Simulation summary

ZnRh5W4 (P4/mmm), (110) surface plane, 7.8-Å-thick slab by PET-MAD-S 1.6 (machine-learned potential) → surface energy σ 3.1 J m-2
Ti4AuGaC2 (P-6m2), (11-20) surface, 6.1 Å film by DFT-HSE06 (remark: doubtful: it includes the strain energy of another functional's geometry) → surface energy σ 2.3 J m-2
Au3Pd4 (Immm), (001) surface plane, 9.9-Å-thick slab by BEEF-vdW (remark: doubtful: it includes the strain energy of another functional's geometry) → surface energy σ 1.4 J m-2
Cr4GeC2As (P-6m2), (11-20) surface plane, 7.3-Å-thick slab by DFT-HSE06 (remark: doubtful: it includes the strain energy of another functional's geometry) → surface energy σ 1.7 J m-2
Zn3CdS4 (Cm), (010) surface plane, 7.7-Å-thick slab by PET-MAD-S 1.6 (machine-learned potential) → surface energy σ 0.4 J m-2
Ag2Cu5 (R-3m), (11-20) surface, 4.0 Å film by DFT-r2SCAN → surface energy σ 1.4 J m-2
TiCrAs (P-62m), (10-10) surface, 5.7 Å film by DFT-r2SCAN (remark: doubtful) → surface energy σ 1.6 J m-2
Na3Ca2TaO6 (Fddd), (001) surface, 9.8 Å film by PET-MAD-S 1.6 (machine-learned potential) → surface energy σ 1.1 J m-2
Al5Rh4Ta (P4/mmm), (110) surface plane, 8.3-Å-thick slab by SG4 (remark: doubtful: it includes the strain energy of another functional's geometry) → surface energy σ 2.2 J m-2
NiPdLa4 (P4/mcc), (101) surface plane, 4.7-Å-thick slab by HSE03 (remark: doubtful: it includes the strain energy of another functional's geometry) → surface energy σ 0.7 J m-2
Co5V4 (I4/mmm), (100) surface plane, 7.6-Å-thick slab by DFT-r2SCAN → surface energy σ 3.4 J m-2
Zn4SSe2Te (R3m), (11-20) surface plane, 10.0-Å-thick slab by Stillinger-Weber (force field) → surface energy σ 0.8 J m-2
LiNaTe (Pnma), (010) surface plane, 9.1-Å-thick slab by MACE-MPA-0 (machine-learned potential) → surface energy σ 0.4 J m-2
WHfS4 (P2_1), (001) surface plane, 11.7-Å-thick slab by WC (remark: doubtful: it includes the strain energy of another functional's geometry) → surface energy σ 0.8 J m-2
Zn3Cd2STe4 (R3m), (11-20) surface plane, 4.3-Å-thick slab by PET-OMAD-S (machine-learned potential) → surface energy σ 0.2 J m-2
CdCoOS (P4/nmm), (100) surface, 11.2 Å film by DFT (LDA) (remark: doubtful: it includes the strain energy of another functional's geometry) → surface energy σ 1.1 J m-2